Simulation summary

Within DFT (r2SCAN), Ni<sub>4</sub>Mo<sub>11</sub>N<sub>16</sub> (No. 156) (remark: the magnetic order is undecided) is found to have a net magnetic moment of 0.08 μB per atom. Within r2SCAN+U, Ti<sub>3</sub>SiO<sub>6</sub> (No. 11) is found to have a largest atomic moment of 0.88 μB and a magnetisation of 0.00 T.